First-principles data

crystal; theory; remark; result
CdTe (110) (F-43m) on top of GdVO4 (100) (I4_1/amd); r²SCAN+rVV10 with HSE06 band edges; 4f levels left out; "valence band lineup (CdTe measured from GdVO4) 3.31 eV; conduction band lineup (CdTe measured from GdVO4) 0.14 eV"
ZrW2/Si (110); r2SCAN; -; interfacial energy -0.19 J/m2
Fe (110) on a CoO-ended delafossite-type PtCoO2 (01−11) substrate; r²SCAN+rVV10; -; "W_sep 3.14 J/m2; adhesion energy Wad (capped at twice the metal's surface energy) 3.14 J/m2; contact angle 84 °; equilibrium interface separation deq 1.16 angstrom"
Gd2BiO2 (001) (I4/mmm) grown on CuAl (001) (C2/m); r²SCAN+rVV10; -; "W_sep 2.71 J/m2; shortest interatomic distance across the interface 2.77 angstrom; contact potential Vc -0.72 eV"
Ag (100)/ML MoSSe (Se side down) contact; r²SCAN+rVV10 with HSE06 band edges; this method failed a lab check: a barrier's change between two contacts, against spectra; "Schottky barrier Φn 0.661 eV; Schottky barrier Φp 1.287 eV"
WN (10-12) (P-6m2) grown on BaTiO3 (100) (P4mm); r²SCAN+rVV10; -; "shortest interatomic distance across the interface 1.91 angstrom; interfacial dipole -0.02 eV"
P63/mmc Nb2AlC(0001) on I41/a BaWO4(101); r²SCAN+rVV10 with HSE06 band edges; this method failed a lab check: a barrier's change between two metals on one substrate; "Schottky barrier Φn 1.10 eV; Schottky barrier Φp 5.12 eV"
ErSb (100) (Fm-3m)/ZrS2 (0001) (P-3m1) contact; r²SCAN+rVV10 with HSE06 band edges; "this method failed a lab check: a barrier's change between two metals on one substrate; 4f levels left out"; "Schottky barrier Φn 0.22 eV; Schottky barrier Φp 1.45 eV"